Computed values

| Compound | Space group | expt. | Functional | Remark | Incompressibility [GPa] |
|---|---|---|---|---|---|
| hexagonal manganese ditelluride | P63/mmc, #194 | MnTe2 (pyrite, Pa-3): bulk modulus 32.4 GPa | DFT (LDA) | not the ground state | 36 |